Calculated properties

Task: estimate the optB86b-vdW result for GeSe (space group P6<sub>3</sub>mc, hexagonal).
Answer: net magnetization 0.00 μ_B/atom

Task: estimate the r2SCAN+rVV10 result for BeGe<sub>2</sub>P<sub>2</sub> (space group P-3m1, trigonal).
Answer: net magnetization 0.00 μ_B/atom

Task: estimate the r2SCAN+U result for ZnMn2O4 (space group I41/amd).
Answer: net magnetization 0.00 μ_B/atom

Task: estimate the r2SCAN result for the tungsten iron phosphide WFe<sub>5</sub>P<sub>3</sub> (space group Amm2, orthorhombic).
Answer: net magnetization 1.35 μ_B/atom

Q: What does r2SCAN+rVV10 give for RuV2O7 (space group Cmcm)?
A: The net magnetization is 0.00 μ_B/atom.

Task: estimate the r2SCAN result for the Ca-Pt-Tl compound CaPtTl<sub>2</sub> (space group Cmcm, orthorhombic).
Answer: net magnetization 0.00 μ_B/atom

Q: What does r2SCAN give for the yttrium gallium nitride Y<sub>4</sub>GaN<sub>5</sub> (space group P2/m, monoclinic)?
A: The net magnetization is 0.00 μ_B/atom.

Task: estimate the r2SCAN result for the Mn-Co-Ir compound Mn<sub>2</sub>CoIr (space group P4/mmm, tetragonal) (remark: the magnetic order is undecided).
Answer: net magnetization 0.40 μ_B/atom

Task: estimate the r2SCAN+U result for the manganese iron oxide MnFe<sub>2</sub>O<sub>4</sub> (space group Cmcm, orthorhombic).
Answer: net magnetization 0.00 μ_B/atom
As measured, MnFe2O4 (spinel, Fd-3m) has a saturation moment per atom of 0.659 μB (polycrystal, 4.1 K, slowly cooled and annealed).

Task: estimate the r2SCAN0 result for CsPO3 (space group P213).
Answer: net magnetization 0.00 μ_B/atom

Q: What does r2SCAN+U give for the lanthanum titanium oxide La<sub>3</sub>TiO<sub>6</sub> (space group F-43m, cubic)?
A: The net magnetization is 0.10 μ_B/atom.

Task: estimate the r2SCAN+U result for the lanthanum lutetium copper oxide La<sub>7</sub>LuCu<sub>6</sub>O<sub>21</sub> (space group R-3, rhombohedral).
Answer: net magnetization 0.00 μ_B/atom

Task: estimate the r2SCAN result for the silver aluminum germanide Ag<sub>3</sub>AlGe<sub>2</sub> (space group P-4m2, tetragonal).
Answer: net magnetization 0.00 μ_B/atom

Task: estimate the r2SCANh result for the sodium tantalum tungsten oxide NaTaWO<sub>6</sub> (space group Pnma, orthorhombic).
Answer: net magnetization 0.00 μ_B/atom

Task: estimate the r2SCAN+rVV10 result for Cs5Ag5ZnAs4 (space group P21/m).
Answer: net magnetization 0.00 μ_B/atom

Q: What does r2SCAN give for the Sc-Mn-Ni compound Sc<sub>6</sub>MnNi (space group Imm2, orthorhombic)?
A: The net magnetization is 0.32 μ_B/atom.

Task: estimate the r2SCAN+rVV10 result for the Fe-Ir-Ga compound FeIrGa (space group Pnma, orthorhombic).
Answer: net magnetization 1.10 μ_B/atom

Q: What does r2SCAN give for the copper zinc germanide Cu<sub>2</sub>ZnGe<sub>2</sub> (space group P3m1, trigonal)?
A: The net magnetization is 0.00 μ_B/atom.

Task: estimate the r2SCAN result for the strontium iridium arsenide SrIrAs (space group I4<sub>1</sub>md, tetragonal).
Answer: net magnetization 0.00 μ_B/atom

Task: estimate the r2SCAN+rVV10 result for the scandium tungsten arsenide ScWAs<sub>3</sub> (space group I4/mmm, tetragonal).
Answer: net magnetization 0.00 μ_B/atom

Task: estimate the r2SCAN result for the yttrium niobium carbide YNb<sub>3</sub>C<sub>3</sub> (space group Pm-3m, cubic) (remark: the magnetic order is undecided).
Answer: net magnetization 0.14 μ_B/atom

Q: What does r2SCAN give for the Hf-Zr-W-Re compound HfZr<sub>5</sub>W<sub>2</sub>Re<sub>10</sub> (space group R3m, rhombohedral)?
A: The net magnetization is 0.00 μ_B/atom.

Task: estimate the r2SCAN result for BeB2O4 (space group P21/m).
Answer: net magnetization 0.00 μ_B/atom

Task: estimate the r2SCAN+rVV10 result for Cs2MgTe2 (space group P-4m2).
Answer: net magnetization 0.00 μ_B/atom